First-principles data

We ran PBE on BeCaPb2Ti(100) surface in P4/nmm (t_film = 6.7 Å) and found that its magnetic moment is 0.1 μB per atom.
When Mn2Fe3Pt3Ni4 in Pm is calculated with LDA (remark: doubtful: it includes the strain energy of another functional's geometry), the heat of formation is 0.0 eV atom⁻¹.
When Be2CdHgS4(11-20) surface in P3m1 (t_film = 7.5 Å) is calculated with PBE0@PBE, the ionisation energy is 6.8 eV.
We ran PBE on the point defect Br_S (3-fold site) in Mo6S8Sn in R-3 (1 out of 16) (remark: doubtful) and found that its DOS within ~0.4 eV of EF is 0.412 states/eV per atom.
When B2MgS6Sr2(100) surface in C2/m (t_film = 14.5 Å) is calculated with RPBE, the computed direct gap Eg,dir is 1.615 eV.
When CoFe(11-20) surface in P-6m2 (t_film = 6.1 Å) is calculated with PET-OMat-S (machine-learned potential), the surface energy σ is 2.3 J m-2.
When NbO5Ta(010) surface in P21/m (t_film = 7.7 Å) is calculated with PBEsol, the surface energy σ is 0.7 J m-2.
We ran revPBE+D3 on ordered Ge0.5Si0.5O2(010) surface in P21/c (t_film = 8.7 Å) and found that its ionisation energy is 8.1 eV.
When In4SSeTe2 in Pm is calculated with RPBE, the CBM effective mass is 0.10 m₀.
When AsGaInSb(11-20) surface in P3m1 (t_film = 8.7 Å) is calculated with PBE, the computed bandgap energy is 0.9 eV.
When the (111) surface of nickel (Ni) (t_film = 4.0 Å) is calculated with PBE, the WF is 4.9 eV. As measured, it has a work function of 5.2 eV ((111) face).
We ran r2SCAN on the point defect S_N (site 4 of 4) in ordered Al0.25Ga0.75N in P3m1 (1 out of 16) and found that its lattice parameter a is 3.202 Å, its cell length c is 10.47 Å, its average nearest-neighbor distance at the 4-coordinate dopant site is 2.278 Å and its relative change in volume per atom is 4.415 %.
When AlGa3Mg2O8 in Imm2 is calculated with LDA, the lattice parameter a is 5.735 Å, the lattice parameter b is 5.824 Å and the cell length c is 8.131 Å.
When NaCl-type aluminum arsenide is calculated with PBEsol, the lattice parameter a is 5.252 Å.
When the (010) surface of Ag2PdO2 in Immm (11.4 Å film) is calculated with r2SCAN, the computed bandgap energy is 0.0 eV.
When Ge2Sc2Te5 in P-3m1 is calculated with HSE06, the computed largest gap near EF is 1.031 eV and the computed electronic gap between occupied and empty levels is 1.031 eV.